Calculated properties

According to LC-ωPBE-D3(BJ)/SMD//B3LYP-D4, the aqueous cleavage of the Si-N bond of Si(OPO(OH)2)(OH)2-NHSiH3 (a cluster model of nitride in phosphoric acid) by F⁻ with NH4⁺ (reactants plus 3 explicit H2O, preformed etchant complex conc. 1 M, associative mechanism) (remark: this method missed its lab check; the change with temperature is unreliable; a deeper minimum may come first, from which it would be higher; ωB97M-V's Si-N barriers are far below those from measured etch rates) has a base-10 logarithm of the per-bond Eyring rate in s⁻¹ at 80 °C and a pre-associated etchant concentration of 1 mol L⁻¹ of 7.0.
At the ωB97M-V/C-PCM//B3LYP-D4 level, the aqueous cleavage of the B-O bond of B(OH)2-OSi(OH)3 (a cluster model of borosilicate glass) by HF2⁻ (2 further explicit waters, etchant at 1 mol/L, associative path) (remark: this method missed its lab check; the change with temperature is unreliable) shows a base-10 logarithm of the per-bond Eyring rate in s⁻¹ at 80 °C and an etchant concentration of 1 mol L⁻¹ of 3.4.
According to ωB97M-V/C-PCM//B3LYP-D4, H$_2$O$_2$-induced Hf–N bond breaking without O–O dissociation at an oxidized hafnium nitride surface in water (cluster model: HfF$_3$-NH$_2$) (3 added explicit waters, c(etchant) = 1 mol/L, via initial addition of the new group to the metal) (remark: this method missed its lab check; the change with temperature is unreliable; the metal has fewer neighbors than in many solids, so may react far more easily than its film; the metal may hold too few waters; ωB97M-V's barriers on metals are below measured ones) has a base-10 logarithm of the per-bond Eyring rate in s⁻¹ at 80 °C and an etchant concentration of 1 mol L⁻¹ of 6.4.
At the ωB97M-V/C-PCM//B3LYP-D4 level, the aqueous cleavage of the Si-O bond of Si(OH)3-OSi(OH)3 (a cluster model of SiO2) by H3PO4 (no further explicit waters, etchant at 1 mol/L, associative path) (remark: this method missed its lab check; the change with temperature is unreliable) shows a base-10 logarithm of the per-bond Eyring rate in s⁻¹ at 80 °C and an etchant concentration of 1 mol L⁻¹ of 1.2 and a base-10 logarithm of the per-bond Eyring rate in s⁻¹ at 160 °C and an etchant concentration of 1 mol L⁻¹ of 1.5.
According to PBE0-D3(BJ)/SMD//B3LYP-D4, the aqueous cleavage of the Si-N bond of Si(NH2)2(OH)-NHSiH3 (a cluster model of silicon nitride) by water (no further explicit waters, etchant at 1 mol/L, associative path) (remark: this method missed its lab check; the change with temperature is unreliable; probably overstates the barrier, as another protonated group would leave first; ωB97M-V's Si-N barriers are far below those from measured etch rates) has a common logarithm of the transition-state theory (TST) rate per bond per second in pure water at 80 °C of -1.3 and a common logarithm of the transition-state theory (TST) rate per bond per second in pure water at 160 °C of 0.5.
At the ωB97M-V/C-PCM//B3LYP-D4 level, the reaction of the OH⁻ anion with MoO$_2$(OH)–OMoO$_2$OH (model compound for MoO$_3$) that cleaves the Mo–O linkage in water (microsolvated by 6 additional H2O, c(etchant) = 1 mol/L, bond hydrolysis) (remark: this method missed its lab check; the change with temperature is unreliable; the metal has fewer neighbors than in many solids, so may react far more easily than its film; the metal may hold too few waters; ωB97M-V's barriers on metals are below measured ones; forms with a further bridge, which can be much lower, were left out) shows a base-10 logarithm of the per-bond Eyring rate in s⁻¹ at 80 °C and an etchant concentration of 1 mol L⁻¹ of 5.0.
At the PBE0-D3(BJ)/SMD//B3LYP-D4 level, the reaction of the OH⁻ anion with WO$_2$(OH)–OWO$_2$OH (model compound for WO$_3$) that cleaves the W–O linkage in water (microsolvated by 4 additional H2O, c(etchant) = 1 mol/L, bond hydrolysis) (remark: this method missed its lab check; the change with temperature is unreliable; the metal has fewer neighbors than in many solids, so may react far more easily than its film; the metal may hold too few waters; ωB97M-V's barriers on metals are below measured ones; forms with a further bridge, which can be much lower, were left out) shows a base-10 logarithm of the per-bond Eyring rate in s⁻¹ at 80 °C and an etchant concentration of 1 mol L⁻¹ of 5.8.
At the DLPNO-CCSD(T)/CBS//B3LYP-D4 plus ωB97M-V/SMD solvation level, the Ge–N hydrolysis step in wet etching of surface-oxidized germanium nitride by pure water (GeF$_3$-NH$_2$ cluster) (extra explicit H2O: 3, medium: pure water, mechanism: associative) (remark: this method missed its lab check; the change with temperature is unreliable) shows a common logarithm of the transition-state theory (TST) rate per bond per second in pure water at 80 °C of 1.1 and a common logarithm of the transition-state theory (TST) rate per bond per second in pure water at 160 °C of 3.2.
According to r2SCAN-D4/SMD//B3LYP-D4, bond-breaking attack by two HF on the Si–C bond of the low-k SiOCH model cluster Si(OH)$_2$F–CH$_3$ in water (reactants plus 3 explicit H2O, preformed etchant complex conc. 1 M, associative mechanism) (remark: this method missed its lab check; the change with temperature is unreliable; B3LYP-D4 and ωB97M-V disagree, so the saddle may be misplaced) has a base-10 logarithm of the per-bond Eyring rate in s⁻¹ at 80 °C and a pre-associated etchant concentration of 1 mol L⁻¹ of -7.3.
At the ωB97M-V/C-PCM//B3LYP-D4 level, the aqueous AlCl2(H2O)-OAl(OH)2(H2O) + F⁻ reaction (Al–O cleavage, Al2O3 cluster model) (3 added explicit waters, c(etchant) = 1 mol/L, via initial addition of the new group to the metal) (remark: this method missed its lab check; the change with temperature is unreliable; the metal has fewer neighbors than in many solids, so may react far more easily than its film; the metal may hold too few waters; ωB97M-V's barriers on metals are below measured ones; forms with a further bridge, which can be much lower, were left out) shows a base-10 logarithm of the per-bond Eyring rate in s⁻¹ at 80 °C and an etchant concentration of 1 mol L⁻¹ of 4.5.
At the PBE0-D3(BJ)/SMD//B3LYP-D4 level, the reaction of H$_3$PO$_4$ with Ge(OH)$_3$–OGe(OH)$_3$ (model compound for GeO$_2$) that cleaves the Ge–O linkage in aqueous solution (associative pathway, 4 additional explicit waters, etchant concentration 1 mol/L) (remark: this method missed its lab check; the change with temperature is unreliable) shows a base-10 logarithm of the per-bond Eyring rate in s⁻¹ at 80 °C and an etchant concentration of 1 mol L⁻¹ of 6.6 and a base-10 logarithm of the per-bond Eyring rate in s⁻¹ at 160 °C and an etchant concentration of 1 mol L⁻¹ of 5.3.
According to LC-ωPBE-D3(BJ)/SMD//B3LYP-D4, the wet-etch step in which aqueous HF$_2$⁻ with NH$_4$⁺ cleaves the Ge-Ge bond of GeH$_2$(OH)-GeH$_3$ (cluster model of Ge) (direct reaction with 1 M pre-associated etchant without forming an adduct, 3 extra explicit solvent waters) (remark: this method missed its lab check; the change with temperature is unreliable; ωB97M-V's barriers for Ge and SiGe are far above those from measured etch rates) has a base-10 logarithm of the per-bond Eyring rate in s⁻¹ at 80 °C and a pre-associated etchant concentration of 1 mol L⁻¹ of -10.6.
According to LC-ωPBE-D3(BJ)/SMD//B3LYP-D4, the aqueous cleavage of the Sc-O bond of Sc(OH)2(H2O)-OSc(OH)2(H2O) (a cluster model of Sc2O3) by water (3 further explicit waters, in pure water, hydrolysis) (remark: this method missed its lab check; the change with temperature is unreliable; the metal has fewer neighbors than in many solids, so may react far more easily than its film; the metal may hold too few waters; ωB97M-V's barriers on metals are below measured ones; forms with a further bridge, which can be much lower, were left out) has a common logarithm of the transition-state theory (TST) rate per bond per second in pure water at 80 °C of 7.6 and a common logarithm of the transition-state theory (TST) rate per bond per second in pure water at 160 °C of 8.4.
At the LC-ωPBE-D3(BJ)/SMD//B3LYP-D4 level, the aqueous cleavage of the Ge-Ge bond of Ge(OH)3-GeH3 (a cluster model of germanium) by NH2O⁻ (3 further explicit waters, etchant at 1 mol/L, associative path) (remark: this method missed its lab check; the change with temperature is unreliable; ωB97M-V's barriers for Ge and SiGe are far above those from measured etch rates) shows a base-10 logarithm of the per-bond Eyring rate in s⁻¹ at 80 °C and an etchant concentration of 1 mol L⁻¹ of -2.4.
According to r2SCAN-D4/SMD//B3LYP-D4, the H$_3$PO$_4$-promoted aqueous-phase hydrolysis of the Si-Ge linkage in the Si(GeH$_3$)$_2$(OH)-GeH$_3$ cluster representing SiGe (direct reaction in 1 M etchant without forming an adduct, 3 extra explicit solvent waters) (remark: this method missed its lab check; the change with temperature is unreliable; ωB97M-V's barriers for Ge and SiGe are far above those from measured etch rates) has a base-10 logarithm of the per-bond Eyring rate in s⁻¹ at 80 °C and an etchant concentration of 1 mol L⁻¹ of -2.9 and a base-10 logarithm of the per-bond Eyring rate in s⁻¹ at 160 °C and an etchant concentration of 1 mol L⁻¹ of -2.1.
At the LC-ωPBE-D3(BJ)/SMD//B3LYP-D4 level, the reaction of the HF$_2$⁻ anion with Si(OH)$_2$F–GeH$_3$ (model compound for SiGe) that cleaves the Si–Ge linkage in water (associative pathway, 3 additional explicit waters, etchant concentration 1 mol/L) (remark: this method missed its lab check; the change with temperature is unreliable; ωB97M-V's barriers for Ge and SiGe are far above those from measured etch rates) shows a base-10 logarithm of the per-bond Eyring rate in s⁻¹ at 80 °C and an etchant concentration of 1 mol L⁻¹ of 1.2.
According to PBE0-D3(BJ)/SMD//B3LYP-D4, F⁻-mediated splitting of Si(OSiH$_3$)$_2$F-OSiH$_3$ (SiO$_2$ model cluster) at its Si–O bond under aqueous conditions (associative pathway, 3 additional explicit waters, etchant concentration 1 mol/L) (remark: this method missed its lab check; the change with temperature is unreliable; rough, as its top isn't a saddle) has a base-10 logarithm of the per-bond Eyring rate in s⁻¹ at 80 °C and an etchant concentration of 1 mol L⁻¹ of -0.2.
According to r2SCAN-D4/SMD//B3LYP-D4, the aqueous oxidation of the Si-Ge bond of Si(OH)2-Ge on an edge of a ten-atom cage cut from silicon and capped with H, as on a (100) face, with Si elsewhere (a cluster model of SiGe) by H2O2 (extra explicit H2O: 3, etchant: 1 mol/L, reaction type: multistep oxidation) (remark: this method missed its lab check; the change with temperature is unreliable; ωB97M-V's barriers for Ge and SiGe are far above those from measured etch rates) has a base-10 logarithm of the per-bond Eyring rate in s⁻¹ at 80 °C and an etchant concentration of 1 mol L⁻¹ of 3.4.
At the r2SCAN-D4/SMD//B3LYP-D4 level, the SiF$_3$-Si(GeH$_3$)$_3$ + H$_2$O$_2$ reaction in water (Si-Si bond oxidation, SiGe cluster model) (extra explicit H2O: 3, etchant: 1 mol/L, reaction type: multistep oxidation) (remark: this method missed its lab check; the change with temperature is unreliable) shows a base-10 logarithm of the per-bond Eyring rate in s⁻¹ at 80 °C and an etchant concentration of 1 mol L⁻¹ of 6.5.
At the LC-ωPBE-D3(BJ)/SMD//B3LYP-D4 level, the aqueous oxidation of the Ge-Ge bond of GeH3-GeH3 (a cluster model of germanium) by H2O2 with NH3 (3 extra waters included explicitly, relative to the preassociated etchant at 1 M, single-step oxidation path) (remark: this method missed its lab check; the change with temperature is unreliable; ωB97M-V's barriers for Ge and SiGe are far above those from measured etch rates) shows a base-10 logarithm of the per-bond Eyring rate in s⁻¹ at 80 °C and a pre-associated etchant concentration of 1 mol L⁻¹ of -14.0.
At the PBE0-D3(BJ)/SMD//B3LYP-D4 level, F⁻-induced cleavage of the Ge–O bond in a Ge(OH)F$_2$-OSiH$_3$ cluster representing the oxide of SiGe in water (associative pathway, 3 additional explicit waters, etchant concentration 1 mol/L) (remark: this method missed its lab check; the change with temperature is unreliable) shows a base-10 logarithm of the per-bond Eyring rate in s⁻¹ at 80 °C and an etchant concentration of 1 mol L⁻¹ of 6.9.
According to LC-ωPBE-D3(BJ)/SMD//B3LYP-D4, the aqueous cleavage of the Si-Si bond of Si(OH)-Si at a corner of a ten-atom cage cut from silicon and capped with H, as on a (111) face (a cluster model of silicon) by HF2⁻ with NH4⁺ (3 further explicit waters, etchant at 1 mol/L, its parts already together, associative path) (remark: this method missed its lab check; the change with temperature is unreliable) has a base-10 logarithm of the per-bond Eyring rate in s⁻¹ at 80 °C and a pre-associated etchant concentration of 1 mol L⁻¹ of -2.8.
According to LC-ωPBE-D3(BJ)/SMD//B3LYP-D4, the aqueous cleavage of the Si-O bond of Si(CH3)3-OH (a cluster model of a low-k organosilicate) by water (helped by H3PO4) (3 further explicit waters, etchant at 1 mol/L, associative path) (remark: this method missed its lab check; the change with temperature is unreliable) has a base-10 logarithm of the per-bond Eyring rate in s⁻¹ at 80 °C and an etchant concentration of 1 mol L⁻¹ of -0.3 and a base-10 logarithm of the per-bond Eyring rate in s⁻¹ at 160 °C and an etchant concentration of 1 mol L⁻¹ of 0.4.
According to LC-ωPBE-D3(BJ)/SMD//B3LYP-D4, the aqueous cleavage of the Ge-Si bond of Ge(SiH3)(OH)F-SiH3 (a cluster model of SiGe) by HF2⁻ (3 further explicit waters, etchant at 1 mol/L, associative path) (remark: this method missed its lab check; the change with temperature is unreliable; ωB97M-V's barriers for Ge and SiGe are far above those from measured etch rates) has a base-10 logarithm of the per-bond Eyring rate in s⁻¹ at 80 °C and an etchant concentration of 1 mol L⁻¹ of -11.9.
At the ωB97M-V/C-PCM//B3LYP-D4 level, aqueous Si–N bond cleavage in Si(NH$_2$)(OH)$_2$-N(SiH$_3$)$_2$ (Si3N4 cluster model) by H2O with the assistance of NH$_3$ (associative pathway, 3 additional explicit waters, etchant concentration 1 mol/L) (remark: this method missed its lab check; the change with temperature is unreliable; ωB97M-V's Si-N barriers are far below those from measured etch rates) shows a base-10 logarithm of the per-bond Eyring rate in s⁻¹ at 80 °C and an etchant concentration of 1 mol L⁻¹ of -0.1.
According to PBE0-D3(BJ)/SMD//B3LYP-D4, F⁻-mediated splitting of SiF$_3$-OSiH$_3$ (SiO$_2$ model cluster) at its Si–O bond under aqueous conditions (associative pathway, 4 additional explicit waters, etchant concentration 1 mol/L) (remark: this method missed its lab check; the change with temperature is unreliable) has a base-10 logarithm of the per-bond Eyring rate in s⁻¹ at 80 °C and an etchant concentration of 1 mol L⁻¹ of 7.3.
According to ωB97M-V/C-PCM//B3LYP-D4, the aqueous oxidation of the Si-B bond of SiH2(OH)-BH3⁻ (a cluster model of boron-doped silicon) by peracetic acid with HF (3 further explicit waters, etchant at 1 mol/L, its parts already together, one-step oxidation) (remark: this method missed its lab check; the change with temperature is unreliable; another of the molecules may react from a side branch more easily) has a base-10 logarithm of the per-bond Eyring rate in s⁻¹ at 80 °C and a pre-associated etchant concentration of 1 mol L⁻¹ of -2.5.
At the ωB97M-V/C-PCM//B3LYP-D4 level, the aqueous-phase oxidation of SiH$_2$(GeH$_3$)-GeH$_3$ (a cluster representing SiGe) at the Si-Ge bond by the HO$_2$⁻ ion (1 M etchant solution, multistep oxidation mechanism, no additional H₂O modeled explicitly) (remark: this method missed its lab check; the change with temperature is unreliable; another path, with a much lower barrier, may be taken instead; with so few waters the barrier may be far off; ωB97M-V's barriers for Ge and SiGe are far above those from measured etch rates) shows a base-10 logarithm of the per-bond Eyring rate in s⁻¹ at 80 °C and an etchant concentration of 1 mol L⁻¹ of 7.7.
At the r2SCAN-D4/SMD//B3LYP-D4 level, the oxidation of the Si–H bond in the silicon cluster model Si(SiH$_3$)$_3$–H by peracetic acid in water (3 extra explicit waters, c(etchant) = 1 mol/L, oxidation in one step) (remark: this method missed its lab check; the change with temperature is unreliable; another saddle is lower in this method) shows a base-10 logarithm of the per-bond Eyring rate in s⁻¹ at 80 °C and an etchant concentration of 1 mol L⁻¹ of -2.7.
According to LC-ωPBE-D3(BJ)/SMD//B3LYP-D4, the oxidative attack of HO$_2$⁻ on the Si–Si bond of the Si(OH)$_3$–SiH(SiH$_3$)$_2$ cluster model of Si in water (extra explicit H2O: 3, etchant: 1 mol/L, reaction type: multistep oxidation) (remark: this method missed its lab check; the change with temperature is unreliable) has a base-10 logarithm of the per-bond Eyring rate in s⁻¹ at 80 °C and an etchant concentration of 1 mol L⁻¹ of 3.7.
According to LC-ωPBE-D3(BJ)/SMD//B3LYP-D4, the aqueous cleavage of the Ga-O bond of Ga(OH)2(H2O)-OIn(OH)2(H2O) (a cluster model of an oxide of In, Ga, Zn or Sn, such as IGZO or ITO) by oxalic acid (3 added explicit waters, c(etchant) = 1 mol/L, via initial addition of the new group to the metal) (remark: this method missed its lab check; the change with temperature is unreliable; the metal has fewer neighbors than in many solids, so may react far more easily than its film; the metal may hold too few waters; ωB97M-V's barriers on metals are below measured ones; forms with a further bridge, which can be much lower, were left out) has a base-10 logarithm of the per-bond Eyring rate in s⁻¹ at 80 °C and an etchant concentration of 1 mol L⁻¹ of 5.4.
According to PBE0-D3(BJ)/SMD//B3LYP-D4, the cleavage of the Si–H bond in the Si(SiH$_3$)$_3$–H cluster model of silicon by F⁻ in aqueous solution (associative pathway, 6 additional explicit waters, etchant concentration 1 mol/L) (remark: this method missed its lab check; the change with temperature is unreliable) has a base-10 logarithm of the per-bond Eyring rate in s⁻¹ at 80 °C and an etchant concentration of 1 mol L⁻¹ of -5.1.